Computed values

| Compound | Symmetry | System | experiment | Theory | Remark | Result |
|---|---|---|---|---|---|---|
| CaLuAgTe3 (calcium lutetium silver telluride) | R3m | - | - | DD-r²SCANH with spin-orbit coupling | - | Eg^dir − Eg (DD-r2SCANH) 0.94 eV |
| Cs3SbS2F4 | Cm | - | - | r²SCAN+rVV10 | - | magnetization M 0.00 Bohr magnetons per atom |
| Ba2MnTcO6 (barium manganese technetium oxide) | P-3m1 | - | - | r2SCAN | - | largest site-resolved magnetic moment 2.42 μB; volume magnetization μ0M 0.00 T; lowest energy among non-FM spin configurations, referenced to FM -261 meV per magnetic atom |
| Rb2CaPbBr6 (rubidium calcium lead bromide) | C2/m | - | - | r²SCAN+rVV10 | - | cell volume per atom 34.3 Å³ per atom |
| Ti2PoO6 | P-31m | - | - | r2SCAN | - | enthalpy of formation -2.58 eV atom⁻¹ |
| BaLuFe4O7 (barium lutetium iron oxide) | P1 | - | - | r²SCAN+U | - | cell volume per atom 13.6 Å³ per atom |
| CsCoO2 (cesium cobalt oxide) | I41/amd | - | - | r²SCAN+U | - | ρ 4.97 g/cm^3; ΔE vs. competing phases 48 meV per atom |
| Fe3IrP2 (iron iridium phosphide) | Pmc21 | - | - | r2SCAN | - | largest site-resolved magnetic moment 2.53 μB; volume magnetization μ0M 0.00 T; Fermi-level spin polarization magnitude 0.0 %; lowest energy among non-FM spin configurations, referenced to FM -5 meV per magnetic atom |
| Na3RbGeO3 | P21 | - | - | r2SCAN | - | magnetization M 0.00 Bohr magnetons per atom |
| Cs3BiF6 | P21/c | - | - | r2SCAN | - | ρ 4.83 g/cm^3; ΔE vs. competing phases 7 meV per atom; atomisation energy per atom 3.79 eV atom⁻¹ |
| Na6O2Se | Fm-3m | gap: HSE06 | - | the Bethe-Salpeter equation (on r²SCAN's bands) | - | lowest singlet exciton binding energy from the Bethe–Salpeter equation 0.307 eV; first bright exciton energy above S1 0.000 meV; exciton singlet–triplet splitting 25.5 meV |
| KPd4S8 (potassium palladium sulfide) | P-1 | - | - | r2SCAN | - | enthalpy of formation -0.42 eV atom⁻¹ |
| Rb2MgSnSe4 (rubidium magnesium tin selenide) | I-42m | - | - | HSE06 | - | calculated band gap Eg 2.95 eV |
| Co2PO4F | I41/amd | - | - | r²SCAN+rVV10 | - | largest altermagnetic band splitting 0.57 eV; average AM spin splitting 0.104 eV; energy gain of the most stable altermagnetic configuration over the lowest non-altermagnetic one 5.4 meV per magnetic atom |
| LuCr2Al4 intermetallic | I4/mmm | - | - | r2SCAN | - | largest site-resolved magnetic moment 2.91 μB; volume magnetization μ0M 0.00 T; Fermi-level spin polarization magnitude 0.0 %; lowest energy among non-FM spin configurations, referenced to FM -270 meV per magnetic atom |
| vanadium(II) bromide | P312 | - | - | r²SCAN+U | - | magnetization M 0.33 Bohr magnetons per atom |
| rhenium pentachloride | I4/m | - | ReCl5 (monoclinic, P21/c): density 3.9 g/cm³ | r²SCAN+rVV10 | - | ρ 4.14 g/cm^3; atomisation energy per atom 3.17 eV atom⁻¹ |
| Ho3Hg intermetallic | Pnma | - | - | r2SCAN | - | ρ 9.99 g/cm^3; DOS(EF) 0.50 per eV per atom |
| WOsB (tungsten osmium boride) | C2/m | - | - | r2SCAN | - | cell volume per atom 11.8 Å³ per atom |
| RbMn3O6 (rubidium manganese oxide) | C2/c | - | - | r²SCAN+rVV10 | the magnetic order is undecided | largest site-resolved magnetic moment 3.14 μB; volume magnetization μ0M 0.16 T; lowest energy among non-FM spin configurations, referenced to FM -41 meV per magnetic atom |
| Cd2HfSnO6 (cadmium hafnium tin oxide) | R3 | - | - | r²SCANh | - | calculated band gap Eg 3.48 eV |
| Na3Ni2O4I | P21/m | - | - | r2SCAN | the magnetic order is undecided | largest site-resolved magnetic moment 0.86 μB; volume magnetization μ0M 0.16 T; lowest energy among non-FM spin configurations, referenced to FM 0.0 meV per magnetic atom |
| SnTl4Se2S2 | P-1 | - | - | r²SCAN+rVV10 | - | enthalpy of formation -0.48 eV atom⁻¹ |
| Ho3Au2 | P4/mbm | - | - | r2SCAN | - | cell volume per atom 24.5 Å³ per atom |
| LiCoPdF6 (lithium cobalt palladium fluoride) | P-31c | - | - | r2SCAN | - | lowest energy among non-FM spin configurations, referenced to FM -135 meV per magnetic atom |
| Cs2AgFeBr6 | Fm-3m | - | - | r²SCAN+rVV10 | - | ρ 4.92 g/cm^3; atomisation energy per atom 3.10 eV atom⁻¹ |
| RbBiTi2O6 (rubidium bismuth titanium oxide) | R3m | compare: mixture | - | PBE | - | volume per atom (PBE) 13.38 Å³ per atom; formation energy (DFT-PBE) -2.348 eV atom⁻¹ |
| HfNbGe (hafnium niobium germanide) | I4/mmm | - | - | r2SCAN | - | ρ 10.44 g/cm^3; atomisation energy per atom 6.25 eV atom⁻¹; DOS(EF) 0.45 per eV per atom |
| Yb2GeS4 | P21/m | - | - | r2SCAN | - | relative mass loss Δm/m0 for the first S removal step 7.8 % |
| TlAl3Te5 | Cmcm | - | - | HSE06 | - | calculated band gap Eg 1.48 eV |
| ZrCu2Zn3P4 (zirconium copper zinc phosphide) | P2/m | - | - | r2SCAN | - | enthalpy of formation -0.47 eV atom⁻¹ |
| bismuth niobate | Pnc2 | - | BiNbO4 (phase not stated): band gap 2.6 eV | r²SCAN+U | - | calculated band gap Eg 3.26 eV |